Calculations on As22Sb34Se44 glass (at.%) with r2SCAN+rVV10 (remark: a learned potential made the glass; this method failed its lab check; its conductivities tend to be low) yield a Allen-Feldman thermal conductivity (100 K) of 0.145 W/(m K), a Allen-Feldman thermal conductivity (150 K) of 0.154 W/(m K), a Allen-Feldman thermal conductivity (200 K) of 0.157 W/(m K), a Allen-Feldman thermal conductivity (250 K) of 0.159 W/(m K), a Allen-Feldman thermal conductivity (400 K) of 0.161 W/(m K) and a Allen-Feldman thermal conductivity (500 K) of 0.162 W/(m K).